Calculated properties

Calculations on LiScTi2O6 (Pmc21) with hybrid DFT (HSE06) yield a calculated Eg (direct) of 4.95 eV. With r2SCAN+rVV10, we obtain for RbP2ON3 (P21) a calculated Eg (direct) of 5.14 eV. Calculations on BeMnSiO4 (I-4) with r2SCAN+U yield a calculated Eg (direct) of 4.37 eV. With hybrid DFT (HSE06), we obtain for LiBSe2 (I-42d) a calculated Eg (direct) of 2.83 eV. Calculations on Sn5Sb2Te6Se2 (P-3m1) with hybrid DFT (HSE06) yield a calculated Eg (direct) of 0.28 eV. With r2SCAN+U, we obtain for MgCoO3 (P-1) a calculated Eg (direct) of 1.59 eV. With DFT (r2SCAN), we obtain for cadmium hexacyanoosmate(II) (R-3) a calculated Eg (direct) of 3.92 eV. Calculations on HfOClF (P42/mmc) with DFT (r2SCAN) yield a calculated Eg (direct) of 3.82 eV.